DFT results

According to DFT-PBEsol, Hf1 V1 (P6̄m2) has a magnetic moment per atom of 0.53 Bohr magnetons per atom. According to DFT (r2SCAN), Ni2Cu3 (R-3m) (+3% uniaxial strain along [0001]) (remark: doubtful) has a maximum local spin moment of 0.406 μB. At the DFT (r2SCAN) level, ZnTiPt2 (Fm-3m) shows a cell volume per atom of 15.0 Å3/atom. At the SevenNet-l3i5 (machine-learned potential) level, Au2 Li1 (P3̄m1) (+3.6% equibiaxial strain in (0001), other strain components zero) shows a strain energy per atom of 31.05 meV/atom and a ⟨σ∥⟩ (tension positive) of 7.205 GPa. At the DFT (LDA) level, ordered Sc₀.₅In₀.₅N (P4/mmm) shows a formation energy per atom of -1.14 eV per atom. According to PET-OMAD-S (machine-learned potential), Al1 N3 Nb1 W1 (P6̄) has a cell volume per atom of 10.6 Å3/atom. At the DFT-PBE level, F6 Fe1 Li1 Na2 (P3̄m1) shows a maximum local spin moment of 3.915 μB. At the DFT (r2SCAN) level, diopside (calcium magnesium metasilicate) (+2% equibiaxial strain in (001), other strain components zero) shows a harmonic average of the effective mass of holes over crystal directions of 2.059 m_0, a strain energy per atom of 6.464 meV/atom and a ⟨σ∥⟩ (tension positive) of 4.939 GPa.